crystal; case; theory; mean net Bader charge of Sn [e]; mean net Bader charge of Zr [e]; mean net Bader charge of O [e]
polar orthorhombic (Pca21) ZrO2 with Sn on 6.25% of the cation sites; epitaxially strained to the (001) plane of the polar phase at +2% biaxial strain, in its own lowest-energy orientation, single Zr30Sn2O64 SQS; r2SCAN+rVV10; 2.58; 2.69; -1.34